DFT (r2SCAN) run on Ti2Cd4O [P-3m1] finished: elastic shear modulus = 47 GPa, elastic modulus (E) = 122 GPa
DFT (r2SCAN) run on NaAuGa [P-62m, No. 189] finished: elastic shear modulus = 17 GPa, elastic modulus (E) = 46 GPa